{"compound": "Cu3Co", "space_group": "Pm-3m, no. 221", "method": "GGA-PBE", "remark": "doubtful", "electronic density of states near the Fermi level (within about 0.4 eV) [states/eV per atom]": 1.051, "spin polarisation of the electronic states near the Fermi level [%]": -71.14}
{"compound": "Zr2N", "space_group": "P42/mnm", "system": "Nb substituting for Zr, 25% Nb", "method": "GGA-PBE", "electronic density of states near the Fermi level (within about 0.4 eV) [states/eV per atom]": 0.485}
{"compound": "WSnO5", "space_group": "Pmma, no. 51", "method": "DFT-LDA", "electronic density of states near the Fermi level (within about 0.4 eV) [states/eV per atom]": 0.158}
{"compound": "AgEuAs", "space_group": "P6_3/mmc, no. 194", "method": "GGA-PBEsol", "remark": "doubtful", "electronic density of states near the Fermi level (within about 0.4 eV) [states/eV per atom]": 0.164, "spin polarisation of the electronic states near the Fermi level [%]": 82.10}
{"compound": "Cu2SrGe2", "space_group": "I4/mmm, no. 139", "system": "neutral Cu vacancy (VCu), 25 atoms per supercell", "method": "GGA-PBE", "electronic density of states near the Fermi level (within about 0.4 eV) [states/eV per atom]": 0.368}
{"compound": "ordered Sn0.125Ge0.875", "space_group": "Pmm2, no. 25", "system": "As-for-Sn substitution (AsSn), 1 out of 4", "method": "GGA-PBEsol", "remark": "doubtful", "electronic density of states near the Fermi level (within about 0.4 eV) [states/eV per atom]": 0.131}
{"compound": "Si3C2", "space_group": "R-3m, no. 166", "method": "DFT-LDA", "electronic density of states near the Fermi level (within about 0.4 eV) [states/eV per atom]": 0.146}
{"compound": "OsFeNi6", "space_group": "C2/m", "method": "GGA-PBE", "electronic density of states near the Fermi level (within about 0.4 eV) [states/eV per atom]": 1.246, "spin polarisation of the electronic states near the Fermi level [%]": -14.77, "largest atomic spin magnetic moment [μ_B]": 2.915}